DFT results

Crystal  Theory  Remark  ΔE of dissociation at 0 K [eV]
the gas-phase dissociation MgCp(OtBu)⁻ → Mg(OtBu) + Cp⁻  ωB97M-V//ωB97X-D3(BJ)  not checked against measurements; the ion is at best metastable  1.77